Crystal	Symmetry	Case	Method	Remark	Result
•Si≡C3 center with H added close to the interface of Al2O3 with (0001)-oriented 4H-SiC	-	4H-SiC(0001) Si-face/Al2O3, interface no. 1, 0.9 Å on the semiconductor side	HISS	one site in one model; a lower structure may be missing; the same calculation in HSE06 missed its lab check	binding energy (positive if bound) relative to a free H atom (charge 0 before and after) 3.96 eV; binding energy (positive if bound) relative to a free H atom (Fermi level at the VBM of 4H-SiC) 2.00 eV; binding energy (positive if bound) relative to a free H atom (Fermi level at mid-gap of 4H-SiC) 3.83 eV; binding energy (positive if bound) relative to a free H atom (Fermi level at the CBM of 4H-SiC) 3.33 eV
bare W(110)	-	(dimethylamino)trimethylsilane adsorbed, 1.13 nm² cell, gas at 10 Pa	transition-state theory on optB88-vdW//r2SCAN+rVV10	not checked against measurements	log10 of the equilibrium fractional coverage by the intact molecule, ignoring reactions (250 °C) -4.2
the gas-phase ion-pair formation e⁻ + WCl3Br → WCl3⁺ + Br⁻ + e⁻	-	-	B2GP-PLYP-D3(BJ)//ωB97X-D3(BJ)	not checked against measurements; a ground state's spin is unsure	thermochemical threshold energy at 0 K 8.27 eV
interstitial C near the interface of SiO2 on the polar faces of 4H-SiC	-	6.1 Å into the 4H-SiC from interface 2, the C face, (000-1), of 4H-SiC against SiO2, bonded to 1 C + 2 Si at charge +2, bonded to 4 Si at charge -2, Fermi level at the VBM of 4H-SiC, against graphite	HISS	one site in one model; a lower state of another sort isn't counted; not checked against measurements	formation energy (charge +2) 3.76 eV
α-cristobalite SiO2(101) surface with 4.9 single silanol groups per nm²	-	band of the symmetric N-C stretch of CH3 bonded to N (mixed with the rock of CH3 bonded to N; 2 modes per cell) at the reacting site after the step O-H* + HfCp(NMe2)3 → O-Hf(C5H5)(NMe2)2* + HNMe2, cell area 1.6 nm²	r2SCAN+rVV10	not checked against measurements; the product may have lower forms	infrared intensity (per cell, field normal to the surface) 15 km/mol
zinc-blende GaAs	F-43m	interstitial C, charge 0, spin 1, about Cs symmetry, nucleus: Ga with 4 As at 2.41 to 2.44 Å, 3.52 Å from the atom with the most spin, mean of 2 alike	HSE	the isotropic part lacks core polarization	principal ⁶⁹Ga hyperfine value (smallest in size) 53.9 MHz; principal ⁶⁹Ga hyperfine value (middle in size) 54.6 MHz; principal ⁶⁹Ga hyperfine value (largest in size) 71.6 MHz
surface reaction RhCl3* + H* ⟶ RhCl2* + HCl* on the Rh(111) slab	-	-	rev-vdW-DF2	this method puts whole depositions too far uphill	reaction energy (each species adsorbed separately) 1.20 eV
the reaction CHC* + O* → C2* + OH* on Mo(321)	-	-	harmonic transition-state theory on optB88-vdW//rev-vdW-DF2	the same calculation in rev-vdW-DF2 missed its lab check on barriers	log10 of the forward rate constant in s⁻¹ (200 °C, per site at unit coverages) -3.0; log10 of the forward rate constant in s⁻¹ (300 °C, per site at unit coverages) -0.2; log10 of the forward rate constant in s⁻¹ (400 °C, per site at unit coverages) 1.8; log10 of the backward rate constant in s⁻¹ (300 °C, per site at unit coverages) 4.1
amorphous Al2O3 with 7.2 OH per nm²	-	full inhibitor layer of pinacolborane (bound by HBpin + H* → BC6H12O2* + H2), 1.11 nm² cell, 2.7 molecules per nm²	ωB97M-V//r2SCAN+rVV10	r2SCAN+rVV10 missed its lab check on layers' densities and losses; one patch of a glass that a learned potential made; the slab has a lower form	mean reaction energy per molecule -1.73 eV; reaction energy of putting back the most weakly held molecule -1.62 eV
a-In–Ga–Zn–O with cation ratio In:Ga:Zn = 1:4:1	-	O atom (bonded to 2 In and 2 Ga; 4.00 Å from the defect) at interstitial H (charge -1; as a hydroxyl; nearest metals Ga at 2.4 Å, Ga at 2.4 Å, Ga at 2.4 Å, Ga at 2.5 Å and Ga at 2.8 Å)	r²SCAN	such values missed their lab check; a learned potential made the glass; it may ionize in a larger cell; metals trap two of the electrons, and in HSE06 such forms are almost never as stable as charge +1	quadrupole coupling C_Q of ¹⁷O -2.83 MHz; field-gradient asymmetry η 0.41
(2×2)-O_fcc/Ir(111) at θ_O = 0.25	-	C atom (in C5MoO5; bonded to O and Mo; C-O 1.14 Å, C-Mo 2.00 Å; one of 2 alike) of reacted Mo(CO)6 (split into C5MoO5 (on Ir and O) and CO (on Ir)), adsorbate coverage of 0.98 per nm²	RPBE ΔSCF on r2SCAN+rVV10 geometries	not checked against measurements; other products may be lower	core-level C 1s binding-energy shift (relative to C bonded to O and Mo in gaseous hexacarbonylmolybdenum, after adding the adsorbate-free surface's work function) -2.06 eV
Ge_Cu defect 4.1 Å below the Cu(111) surface	-	-	rev-vdW-DF2	-	height of Ge above the clean surface's top atoms -4.14 Å; displacement of Ge from the lattice site 0.01 Å; distance from Ge to the nearest Cu 2.57 Å; Bader charge of Ge 0.03 e; largest displacement of a host atom 0.03 Å